double perovskite La$_2$FeCoO$_6$ (R-3), ε = -2.25% along [0001], all other strain components zero by SCAN -> maximum local spin moment 3.957 Bohr magnetons
Cu8AgAu (P2/m) by HSE06 -> calculated energy band gap 0.00 eV